First-principles data

| formula | space group | theory | remark | result | experiment |
|---|---|---|---|---|---|
| Fe2CoGa | F-43m | the RPA on formation and cohesion (on r2SCAN's orbitals) | from ferromagnetic hcp Co | RPA energy of formation ΔEf -0.199 eV/atom | - |
| AuTi2N | P6_3/mmc | the RPA on formation and cohesion (on r2SCAN's orbitals) | from hcp Ti | RPA energy of formation ΔEf -1.085 eV/atom | - |
| Fe5Ti | Cmmm | the RPA on formation and cohesion (on r2SCAN's orbitals) | from hcp Ti | RPA energy of formation ΔEf -0.077 eV/atom | - |
| LiSiB | P6_3mc | the RPA on formation and cohesion (on r2SCAN's orbitals) | - | RPA energy of formation ΔEf -0.11 eV/atom; RPA cohesive energy 3.94 eV/atom | - |
| β-strontium carbodiimide | - | the RPA on formation and cohesion (on r2SCAN's orbitals) | - | RPA energy of formation ΔEf -0.88 eV/atom; RPA cohesive energy 5.42 eV/atom | SrCN2 (phase not stated): formation enthalpy -72.5 kcal/mol, or -0.786 eV/atom (298 K) |
| α-titanium carbosilicide | - | the RPA on formation and cohesion (on r2SCAN's orbitals) | from hcp Ti | RPA energy of formation ΔEf -0.86 eV/atom | - |
| BaSn | Cmcm | the RPA on formation and cohesion (on r2SCAN's orbitals) | from white Sn | RPA energy of formation ΔEf -0.839 eV/atom | - |
| ZrTi2N | Cmmm | the RPA on formation and cohesion (on r2SCAN's orbitals) | from hcp Zr and hcp Ti | RPA energy of formation ΔEf -1.01 eV/atom | - |
| Ca4AsBr5 | Cmmm | the RPA on formation and cohesion (on r2SCAN's orbitals) | from grey As | RPA energy of formation ΔEf -2.08 eV/atom | - |
| Pd4Ca3Si4 | Immm | the RPA on formation and cohesion (on r2SCAN's orbitals) | - | RPA energy of formation ΔEf -0.66 eV/atom; RPA cohesive energy 4.01 eV/atom | - |
| BaSr3SbAsO | I4mm | the RPA on formation and cohesion (on r2SCAN's orbitals) | from grey As | RPA energy of formation ΔEf -1.84 eV/atom | - |
| La2Cu6P5 | I4/mmm | the RPA on formation and cohesion (on r2SCAN's orbitals) | - | RPA energy of formation ΔEf -0.576 eV/atom | - |